We ran DFT-r2SCAN on kyawthuite (bismuth antimonate) (C2/c, No. 15) and found that its root mean square displacement (RMSD) of Bi along the crystallographic a axis at 298 K is 0.083 Å, its Bi rms displacement from equilibrium along b, ⟨u_b²⟩^(1/2), at 298 K is 0.068 Å, its root-mean-square displacement of bismuth along the c axis at 298 K is 0.080 Å, its root mean square displacement (RMSD) of Sb along the crystallographic a axis at 298 K is 0.053 Å, its Sb rms displacement from equilibrium along b, ⟨u_b²⟩^(1/2), at 298 K is 0.057 Å and its root-mean-square displacement of antimony along the c axis at 298 K is 0.054 Å. We ran r2SCAN+rVV10 on K2 Mn1 S2 (Ibam, No. 72) and found that its root mean square displacement (RMSD) of K along the crystallographic a axis at 298 K is 0.153 Å, its K rms displacement from equilibrium along b, ⟨u_b²⟩^(1/2), at 298 K is 0.149 Å, its root-mean-square displacement of potassium along the c axis at 298 K is 0.141 Å, its root mean square displacement (RMSD) of Mn along the crystallographic a axis at 298 K is 0.119 Å, its Mn rms displacement from equilibrium along b, ⟨u_b²⟩^(1/2), at 298 K is 0.126 Å and its root-mean-square displacement of manganese along the c axis at 298 K is 0.108 Å.